DFT results

According to r2SCAN+rVV10, a surface Zr atom (bonded to 6 O, and to O of the adsorbate; 1.6 Å below the adsorbate-free surface's top heavy atom) beside the adsorbed product of the step OH* + MeSO3H → O3SMe* + H2O on monoclinic ZrO2(-111) hydroxylated to 4.5 bridged OH groups/nm² (surface coverage 0.75 nm⁻²) (remark: the product may have lower forms) has a shortest Zr-O bond distance of 2.03 Å, a max. Zr-O bond distance of 2.29 Å and a distance from surface Zr to the bonded O atom of the adsorbate of 2.35 Å.
At the DFT-r2SCAN level, the asymmetric (-1 1 -10)/(1 0 1) grain boundary with a misorientation of 56° in C11b MoSi2 shows a largest interstitial void radius (void center to nearest nucleus) of 2.28 Å.
According to DD-RSH-CAM, a Cr atom occupying a Ga lattice site in zinc blende GaSb (space group F-43m) has a minimum Cr–Sb interatomic distance in charge state 0 of 2.66 Å, a displacement of Cr from the lattice site in charge state 0 of 0.00 Å, a minimum Cr–Sb interatomic distance in charge state -1 of 2.66 Å, a displacement of Cr from the lattice site in charge state -1 of 0.03 Å, a minimum Cr–Sb interatomic distance in charge state -2 of 2.63 Å and a displacement of Cr from the lattice site in charge state -2 of 0.12 Å.
At the HSE06 on r2SCAN geometries level, a Ga atom (bonded to 4 O at 1.83 to 1.87 Å) (the higher in coupling of 2 such) in amorphous InGaZnO4 with a low mass density of 4.75 g cm⁻³ (sample 6, generated by quenching, no defect introduced) (remark: such values missed their lab check; a learned potential made the glass) shows a gallium-71 quadrupolar coupling C_Q of 17.6 MHz.
At the DFT-r2SCAN level, an O interstitial defect adjacent to an O interstitial defect in β-N4Si3 (space group P6_3/m) (q = -2, point group C1) (remark: the defect has a further local mode, which wasn't calculated) shows an avg. O–Si separation (2 Si neighbours, O of the defect more distant from its closest Si) of 1.665 Å, a shortest O–Si bond length at the defect of 1.607 Å, a d(N–N) at the defect of 1.447 Å and a total spin magnetic moment of 0 Bohr magnetons.
At the DFT-r2SCAN level, a free-standing 2.95 nm thick (110) film of RuAl (space group Pm-3m) (14 atomic layers, with 7.9 O atoms/nm² adsorbed in an ordered layer on the top face) (remark: not checked against measurements; magnetic here, unlike the bulk, perhaps spuriously) shows a surface binding energy per adsorbed O atom with respect to ½ O2 (negative if favourable, not ZPE-corrected) of -3.30 eV.
At the DFT-HSE06 level, S on P's site in zinc-blende InP (space group F-43m) (with the pure elements as reservoirs) (remark: not checked against measurements) shows a formation energy for E_F in the middle of the band gap of -0.71 eV, a defect charge state q (E_F at midgap) of 1 e and an E_f(q = +1, E_F = E_VBM) of -1.42 eV.
According to PBEsol on HSE06 geometries, a missing O atom adjacent to a missing O atom in hafnon (HfO4Si) (charge +1, spin 1/2, about C2v symmetry, nucleus: Hf with 6 O at 2.09 to 2.21 Å, 2.93 Å from the atom with the most spin) (remark: hardly checked against measurements for such a metal; the orbital term is left out, and may be large; the isotropic part lacks core polarization) has a ¹⁷⁷Hf Fermi contact hyperfine interaction of -19.3 MHz and a dipolar ¹⁷⁷Hf hyperfine coupling constant T (A∥ = a_iso + 2T) of 3.05 MHz.
At the RPBE//rev-vdW-DF2 level, the reaction BHOC(CH3)(CHC(CH3)(O))* → BOC(CH3)(CHC(CH3)(O))* + H* on Ru(10-15) shows an E_a from the adsorbed reactant of 0.05 eV.
According to harmonic transition-state theory on r2SCAN+rVV10//rev-vdW-DF2, cleavage of hydrogen from surface-bound Si3H8, with SiH3SiHSiH3 and H both staying adsorbed, on C54-TiSi2(111) terminated by silicon (remark: the same calculation in rev-vdW-DF2 missed its lab check on barriers; it probably has a faster way to split) has a log10 of the forward rate coefficient in s⁻¹ at 200 °C of 12.6, a log10 of the forward rate coefficient in s⁻¹ at 300 °C of 12.8, a log10 of the forward rate coefficient in s⁻¹ at 400 °C of 12.9, a log10 of the reverse reaction rate per site in s⁻¹ at unit coverages and 300 °C of 9.0 and a base-10 logarithm of the reactive sticking coefficient at 300 °C of 0.0.
At the harmonic transition-state theory on RPBE//rev-vdW-DF2 level, the reaction NH3* + I* → NH2* + HI* on Si-terminated IrSi(011) (axes b < a < c) shows a log10 of the forward rate constant in s⁻¹ at 200 °C, per site at unit coverages of -3.2, a log10 of the forward rate constant in s⁻¹ at 300 °C, per site at unit coverages of -0.3, a log10 of the forward rate constant in s⁻¹ at 400 °C, per site at unit coverages of 1.7 and a log10 of the reverse reaction rate per site in s⁻¹ at unit coverages and 300 °C of 10.3.
According to HSE06 on r2SCAN geometries, an O atom (neighbours Zn at 1.91 Å (which has 4 O), Zn at 1.92 Å (4 O), In at 2.19 Å (4 O), Zn at 2.25 Å (4 O); 2.25 Å from the defect) at an O vacancy holding one H (charge +1; as H on metal; the missing O was bonded to 1 In, 1 Ga and 1 Zn; nearest metals Ga at 1.8 Å, In at 2.1 Å, Zn at 2.5 Å, Ga at 2.8 Å and Zn at 3.4 Å) in amorphous mixed oxide of indium, gallium and zinc in the atomic proportions 1:2:1 (remark: such values missed their lab check; a learned potential made the glass) has an electric quadrupole coupling constant C_Q of the O-17 nucleus of -3.54 MHz and an asymmetry parameter η of the electric field gradient tensor of 0.83.
According to r2SCAN+rVV10, non-polar orthorhombic (Pbcn) Hf0.75Zr0.25O2 with uncompensated vacancies on 3.12% of the O sites (zero pressure, one Hf24Zr8O62 SQS) (remark: not checked against measurements) has a smallest of the three pseudocubic lattice parameters of 4.964 Å, an intermediate pseudo-cubic cell parameter of 5.164 Å and a longest pseudocubic axis of 5.621 Å.
At the ωB97M-V/SMD//B3LYP-D4 level, the first transition state in the aqueous cleavage of the Si-Si bond of Si(SiH3)2(OH)-SiH3 (a cluster model of silicon) by HF with H3O⁺ (3 further explicit waters, etchant at 1 mol/L, its parts already together, associative path; at this point: Si-F forms and 3 H transfers) shows a Wiberg index of the scissile Si–Si bond to the leaving group of 0.88, an intrinsic atomic orbital partial charge on the central silicon atom of 0.62 e, a charge of the departing Si atom in the intrinsic atomic orbital basis of 0.23 e and a Wiberg index of the developing Si···F bond of 0.23.
According to r2SCAN on HSE06 geometries, an Al atom occupying a Ti lattice site in rutile O2Ti (space group P4_2/mnm) (charge 0, spin 1/2, about C1 symmetry, nucleus: Ti with 6 O at 1.84 to 2.17 Å, 2.17 Å from the atom with the most spin) has a quadrupole coupling constant eQV_zz/h for titanium-47 of -16.1 MHz and an integrated spin magnetization in the atom's Voronoi volume of -0.021 electrons.
At the rev-vdW-DF2//r2SCAN+rVV10 level, the etch step (*O)3SiF + HF(g) + MeOH(g) → (*O)2SiF2 + *OH + CH3OH(g) (HF breaking the Si-O back bond, with MeOH as the proton's relay) on hydroxylated α-cristobalite SiO2(101) (4.9 OH/nm², single silanols) (simulation cell of 1.63 nm²) (remark: not checked against measurements) shows a total binding energy of the two coadsorbed reactants relative to the free molecules and surface (negative if bound) of -1.43 eV, an E_rxn (non-interacting products minus non-interacting reactants) of 0.23 eV, an E(separated products) − E(separated reactants) at the best site found of -0.36 eV and a relative energy of the adsorbed product state (separated reactants = 0) of -0.36 eV.